Simulation summary

| Crystal | Space group | System | Method | Remark | Result |
|---|---|---|---|---|---|
| bare Cu(100) | - | N atom (bonded to 3 H, and to Cu of the surface) of intact adsorbed NH3, coverage 0.99 per nm² | r2SCAN ΔSCF on r2SCAN+rVV10 geometries | - | N 1s core-level binding energy (CLBE, Fermi-level reference, aligned to one measured peak) 400.22 eV |
| Ru-for-Si substitution at the β-Si₃N₄(0001)/Si-terminated CoSi₂(111) CSL interface | - | one solute per 0.49 nm² of interface, lattice-matched at 4:1 surface cells with a 0° twist, mismatch strain of -1.2% and -1.2% taken up by Si₃N₄ | RPBE | the same calculation in r2SCAN missed its lab check; an idealized interface, with no sites tried inside the Si3N4; depends on the coverage, as the cell is narrow; the fracture surfaces are metastable | solute-induced change in the work of separation per solute atom in the Rice-Wang model, solute on the CoSi₂ side after fracture (negative = embrittling) -0.41 eV |
| indium zinc oxide (amorphous, 1 In per 2 Zn) | - | In atom (bonded to 4 O; to 5 O without the defect; 3.27 Å from the defect) at an O vacancy holding two H (charge +2; as one H on metal and a hydroxyl; the missing O was bonded to 2 In and 2 Zn; nearest metals Zn at 1.9 Å, In at 2.4 Å, Zn at 2.7 Å, In at 2.7 Å and Zn at 3.1 Å) | LAK on r2SCAN geometries | such values missed their lab check, which had only other elements; a learned potential made the glass | ¹¹⁵In quadrupolar coupling constant C_Q 266 MHz |
| clean NiAl(110) surface | - | ordered monolayer of the carboxylic acid C12H25NO2 (R-COOH → RCOO* + ½ H2, R = 11-aminoundecyl), molecules packed at 3.46 per nm², 2 to a cell | rev-vdW-DF2 | not checked against measurements | per-molecule reaction energy ΔE_r (from the uncoated surface and gaseous reactant, ΔE_r < 0 favorable) -2.39 eV; area-normalized reaction energy with respect to the uncoated substrate and the vapor (negative values favorable) -8.3 eV/nm²; work function Φ of the uncoated substrate 4.89 eV |
| SiH₃SiHSiH₃/Si-terminated TaSi₂(101̄2) with an Br precoverage of 7.9 nm⁻² | - | slab cell with a surface area of 1.53 nm² | optB88-vdW//rev-vdW-DF2 | the same calculation in rev-vdW-DF2 missed its lab check on clean surfaces; the surface itself rearranges; an adsorbed state may be short-lived; an adsorbate has partly split; the layer has a lower arrangement that the search missed; may include a further rebuilding of the surface | change in adsorption energy relative to the clean surface (positive = weaker binding) 1.71 eV |
| amorphous-phase In₂O₃ | - | In atom (bonded to 5 O at 2.02 to 2.38 Å), undefected host, quenched structure no. 7 | r2SCAN with semicore states | such values missed their lab check, which had only other elements; a learned potential made the glass | ¹¹⁵In quadrupolar coupling constant C_Q 361 MHz |
| reaction Si2H6* → 2 SiH3* on Si-terminated tetragonal MoSi2(112) precovered with 4.0 N(CH3)2 per nm² | - | slab cell with a surface area of 1.24 nm² | RPBE//rev-vdW-DF2 | an adsorbed state may be short-lived; the barrier may be too high, as the path starts above the reactants' lowest state | E_a of the reverse step, with the products adsorbed apart as the reference 1.83 eV |
| reaction Ru(C6H6)(chd)(g) + 8 O3(g) → Ru(s) + 12 CO2(g) + 7 H2(g) | - | chd: 1,3-cyclohexadiene | optB88-vdW//rev-vdW-DF2 | this method missed its lab check, putting depositions too far uphill | reaction energy (electronic) -59.42 eV; ΔG_rxn (200 °C, each gas at 1 bar) -66.37 eV; ΔG_rxn (300 °C, each gas at 1 bar) -67.64 eV; ΔG_rxn (400 °C, each gas at 1 bar) -68.91 eV |
| free-standing (101) slab of tetragonal (P42/nmc) Hf₀.₅Zr₀.₅O₂ with 6 cation layers | - | indexed on a 3.6 × 3.6 × 5.2 Å cell, Hf and Zr in alternate planes, with 2 H2O taken up on each face, doped with 2 La for Hf and 1 O vacancy per 45 Å² cell, dopants in the outermost cation layer at the face with the higher vacuum level before doping | r2SCAN+rVV10 | not checked against measurements; includes a lasting rearrangement of the host; sensitive to the arrangement of H | mean doping-induced bond-vector change in cation layer 1 from the face with the higher pre-doping vacuum level 0.68 Å; mean doping-induced bond-vector change in cation layer 2 from the face with the higher pre-doping vacuum level 0.39 Å; mean doping-induced bond-vector change in cation layer 3 from the face with the higher pre-doping vacuum level 0.11 Å; mean doping-induced bond-vector change in cation layer 4 from the face with the higher pre-doping vacuum level 0.04 Å; mean doping-induced bond-vector change in cation layer 5 from the face with the higher pre-doping vacuum level 0.01 Å; mean doping-induced bond-vector change in cation layer 6 from the face with the higher pre-doping vacuum level 0.01 Å |
| Ge(100)-(2×1), with one OH and one H on each dimer, and every OH on the same side of the row | - | surface Ge atom (bonded to H and 3 Ge; 1.6 Å below the adsorbate-free surface's top heavy atom) beside reacted SiH2I2 (split into H3IO2Si (with H2O2 from the slab, with no bond to the surface), H (on Ge) and I (on Ge)), coverage 0.78 per nm² | PBEsol ΔSCF on r2SCAN+rVV10 geometries | its lab check passed, but had no case like this; a 3p hole stands in for the 3d one; other products may be lower | Ge 3d5/2 core ionization energy (relative to the vacuum level of the surface with no adsorbate, calibrated using one experimental peak) 33.92 eV; ΔBE(Ge 3d5/2) vs. the substrate peak 0.05 eV |
| Th substituting for Ir at the Σ9 (221)[11̄0] symmetric tilt grain boundary in fcc Ir | - | thorium at an areal density of one atom per 0.45 nm² of interface, tensile loading normal to the interface at 0 K, transverse lattice held constant, 76-site bicrystal with a minimum width of 5.4 Å and interfaces 13 Å apart, strain based on the impurity-free bicrystal's length | DFT-r2SCAN | a rearranged structure's, as it gave way in part first, so it may depend much on the loading steps | Ir–Ir separation of the most stretched neighbour pair at the critical strain (peak stress) 5.86 Å; largest empty-sphere radius at the maximum stress, measured to nuclear centres 2.7 Å; maximum relative lateral slip of neighbor atoms at the stress maximum 2.6 Å |
| wurtzite GaN | P63mc | Cd on Ga's site next to Mn on Ga's site, charge +1, spin 1, about Cs symmetry, nucleus: Ga with 4 N at 1.88 to 2.05 Å, 3.26 Å from the atom with the most spin, mean of 2 alike | DFT-HSE06 | - | nuclear quadrupole coupling constant (NQCC) of gallium-69 29.0 MHz; EFG asymmetry parameter η 0.37; atomic spin population (Voronoi partitioning) 0.007 electrons; s-orbital spin population in the atom's PAW sphere 0.003 electrons; spin-up minus spin-down p occupation in the atom's PAW sphere 0.005 electrons; atomic d spin population ρ_d (PAW sphere) -0.001 electrons |
| interstitial Cl near the a-HfO₂/a-InGaZn₄O₇ interface | - | 3.2 Å into the amorphous InGaZn4O7 from interface 2, bonded to 3 Hf + 1 In + 1 Zn at charge +3, bonded to 2 Zn at charge -1 | TASK | one site in one model; one charge is only metastable; the glass itself may hold the carrier; includes a wider rearrangement of the stack; involves a charge at which the stack's own anions bond to each other; not converged with the cell's size; its depth differs with its charge; the same calculation in HSE06 missed its lab check | ε(+3/+2) − E_VBM, a-InGaZn₄O₇ -0.64 eV; ε(+2/+1) − E_VBM, a-InGaZn₄O₇ -0.33 eV |
| W | Pm3̄n | gallium diffusion via vacancies, substitutional on the W site, paired with V_W | optB86b-vdW on r2SCAN geometries | not checked against measurements | barrier to long-range 3D migration 2.78 eV; highest transition-state energy among the impurity hops, referenced to the ground-state impurity–vacancy complex 1.86 eV; solute–vacancy binding energy (positive = attractive) 0.27 eV |
| cubic Y₂O₃ | - | tin substituting for yttrium, charge -2, spin 1/2, on the Y site with 6 O at a mean 2.28 Å, about C3 symmetry, nucleus: Y with 6 O at 2.25 to 2.32 Å, 5.9 Å from the atom with the most spin, mean of 3 alike | PBEsol on HSE06 geometries | this charge is never the stable one; the isotropic part lacks core polarization | A_iso(⁸⁹Y) -0.78 MHz; axial component b of the ⁸⁹Y hyperfine tensor (where A∥ = a + 2b) -0.10 MHz |
| amorphous mixed oxide of indium, gallium and zinc in the atomic proportions 3:2:1 | - | O atom (bonded to 2 Ga and 1 Zn at 1.82 to 1.96 Å), undefected host, quenched structure no. 6 | LAK on r2SCAN geometries | such values missed their lab check; a learned potential made the glass | ¹⁷O NMR quadrupolar coupling parameter C_Q 4.53 MHz |
| β-phase Ga₂O₃ (010) facet with a hydroxyl layer of 5.8 terminally bound and 5.8 bridge-bonded OH per nm² | - | surface O atom (bonded to H and Ga, and to Zn of the adsorbate; 0.2 Å below the adsorbate-free surface's top heavy atom; one of 2 alike) beside the adsorbed product of the step O-H* + O-ZnEt* → (O)2Zn* + C2H6 (earlier: ZnEt2 binds at O-H and loses Et as C2H6), adsorbate coverage of 0.73 per nm² | PBEsol ΔSCF on r2SCAN+rVV10 geometries | its lab check passed, but had no case like this; the product may have lower forms | O 1s core ionization energy (relative to the vacuum level of the surface with no adsorbate, calibrated using one experimental peak) 537.29 eV; ΔBE(O 1s) vs. the substrate peak 1.52 eV |
| amorphous mixed oxide of indium, gallium and zinc in the atomic proportions 4:1:1 | - | O atom (neighbours In at 2.13 Å (which has 6 O), In at 2.27 Å (6 O), In at 2.28 Å (6 O), In at 2.35 Å (6 O)), undefected host, quenched structure no. 5 | HSE06 ΔSCF on r2SCAN geometries | not checked against measurements; a learned potential made the glass | O 1s binding energy relative to the average for oxygen in the defect-free film -0.01 eV |
| Mo | Im3̄m | ordered Ni-for-Mo substitution (1 per 16 Mo sites), Mo₁₅Ni cell in Pm-3m, no net charge | DFT-r2SCAN | - | lattice constant a_avg expressed for the parent unit cell 3.134 Å |
| rutile SnO2 | P42/mnm | N on O's site, net spin 2 μB at charge +3 and 1 μB at charge +2 | HISS | it has rearranged away from the named sites; one charge is never the lowest (negative U); such values missed their lab check | ΔE_rel at q = +3, initial geometry q = +2 1.65 eV; S (q = +3, from the q = +2 geometry) 48; effective phonon frequency ħΩ for charge state +3 in the +3/+2 configuration coordinate diagram 31 meV; ΔE_rel at q = +2, initial geometry q = +3 1.79 eV; S (q = +2, from the q = +3 geometry) 49; effective phonon frequency ħΩ for charge state +2 in the +3/+2 configuration coordinate diagram 33 meV |
| clean GaAs(001)-c(4×4)β surface | - | reaction NH3(g) → NH2* + H* (dissociative adsorption) at the two atoms of one dimer (bare As and bare As), the block's central dimer, A_cell = 1.28 nm² | transition-state theory on RPBE//r2SCAN+rVV10 | r2SCAN+rVV10 missed its lab check on barriers | log10 of the number of barrier crossings per second per free site from the gas at 1 Torr, 400 °C -15.0; log10 of the number of barrier crossings per second per free site from the gas at 1 Torr, 550 °C -11.7; log10 of the number of barrier crossings per second per free site from the gas at 1 Torr, 700 °C -9.4 |
| the aqueous equilibrium [Ge(C2H3O2)(OH)4]⁻ + C2H4O2 ⇌ [Ge(C2H3O2)2(OH)3]⁻ + H2O | - | ligand, in any protonation state: acetate | PBE0-D3(BJ)/SMD//B3LYP-D4 with 12 explicit outer waters | not checked against measurements, and ωB97M-V/SMD's mean absolute error on binding constants is 2.5 log units | log K_eq at 25 °C 0.1 |
| solid Sr(hmds)2(tmeda) | - | molecular crystal, space group C2/c, 2 formula units per primitive cell | rev-vdW-DF2 | - | Sr-N bond length (avg.) 2.595 Å; shortest intermolecular H···H distance 2.12 Å; intermolecular d_min(C···H) 2.93 Å; shortest intermolecular C···C distance 3.86 Å |
| CoSi₂(110) slab with one Nb atom substituted at the Co site 3.8 Å below its Co/Si-terminated surface | - | - | r2SCAN+rVV10 on rescaled rev-vdW-DF2 geometries | the same calculation in rev-vdW-DF2 missed its lab check on pure metals; metastable, as the impurity lies lower away from the site | reaction energy for substituting Nb for Co, consuming solid Nb and forming ferromagnetic solid Co 2.25 eV |
| Mn substituting for Sc at the Σ3 (112)[1-10] symmetric tilt grain boundary in L12 Al3Sc | - | 0.61 solute atoms per nm² | DFT-PBEsol | not checked against measurements | E_seg at the most stable site vs. the same site type in bulk Al₃Sc (negative if bound) -0.98 eV |
| gas-phase ion-pair formation e⁻ + Mg(OH)(Me-amd) → Mg(OH)⁺ + Me-amd⁻ + e⁻ | - | Me-amd: N,N'-dimethylacetamidinato | r2SCAN-D4//ωB97X-D3(BJ) | not checked against measurements | 0 K thermochemical threshold energy 9.99 eV |
| InGaZnO₄ in a low-density amorphous state at 5.24 g/cm³ | - | O atom (bonded to 1 In, 1 Ga and 2 Zn; 2.95 Å from the defect) at an O vacancy (charge +2; the missing O was bonded to 1 In, 1 Ga and 1 Zn; nearest metals Ga at 2.4 Å, In at 2.5 Å, Zn at 2.6 Å, Ga at 2.8 Å and Zn at 3.3 Å) | DFT-r2SCAN | not checked against measurements; a learned potential made the glass; without the cell's charged background, about 0.2 eV higher per unit of positive charge; with the core hole its sign may differ | initial-state contribution to the O 1s binding energy shift from the average over O atoms in the defect-free film 0.54 eV; initial-state ΔBE(O 1s) vs. the same atom without the defect 0.36 eV |
| α-Al2O3 | R-3c | N on O's site next to a vacancy of O, net spin 0 μB at charge +3 and 1 μB at charge +2, in a metastable form at charge +2 | DD-r2SCAN | it has rearranged away from the named sites; a lower electronic state was found; such values missed their lab check | ΔE_rel at q = +3, initial geometry q = +2 3.18 eV; ΔE_rel at q = +2, initial geometry q = +3 4.94 eV |
| gas-phase reaction MoO2Br2 + Si(NH2)3 → MoOBr2 + Si(O)(NH2)3 | - | second reactant: a molecular model of a K centre, which is a threefold Si with an unpaired electron; surface modeled: silicon nitride | r2SCAN-D4 on a saddle from the learned potential OrbMol-v2 | not checked against measurements; DFT didn't confirm this saddle | transition-state electronic energy relative to the separated reactants (doublet path, step 2 of 2) 111.0 kJ/mol |
| w-AlN | - | hafnium substituting for aluminum complexed with zinc substituting for aluminum, q = +1, S = 1/2, approximate Cs symmetry | DFT-HSE06 | - | combined contribution of all aluminum atoms to the net spin magnetisation 0.00 electrons; combined contribution of all hafnium atoms to the net spin magnetisation 0.00 electrons; combined contribution of all nitrogen atoms to the net spin magnetisation 0.95 electrons; combined contribution of all zinc atoms to the net spin magnetisation 0.05 electrons |
| monoclinic HfO₂ | P2₁/c | silicon substituting for hafnium complexed with zirconium substituting for hafnium, charge +1, spin 1/2, about C1 symmetry, nucleus: O with 1 Si at 1.78 Å, 1 Hf at 2.39 Å and 1 Zr at 2.52 Å, 2.18 Å from the atom with the most spin | DFT-HSE06 | - | isotropic ¹⁷O HFCC -61.6 MHz; uniaxial hyperfine constant b of the oxygen-17 nucleus (A∥ = a + 2b) -73.5 MHz; C_Q(¹⁷O) 7.42 MHz; EFG asymmetry parameter η 0.59; atomic spin population (Voronoi partitioning) 0.454 electrons; s-orbital spin population in the atom's PAW sphere 0.011 electrons |
| amorphous Ga-Zn oxide (Ga:Zn = 2:1) | - | O atom (bonded to 2 Ga and 1 Zn at 1.85 to 2.05 Å), defect-free, quenched sample 3 | r2SCAN with semicore states | such values missed their lab check; a learned potential made the glass; the sign means little, as η is near 1 | ¹⁷O NMR quadrupolar coupling parameter C_Q -4.77 MHz |